Computed values

Crystal & Symmetry & Case & Functional & E_rel (reference: Imm2 ordering, 58% unlike pairs) [meV/atom] \\
\hline
ordered Ta0.5Nb0.5N & Imm2 & 75% unlike-species pairs, Imm2 ordering & PET-OMat-S (machine-learned potential) & -0.460 \\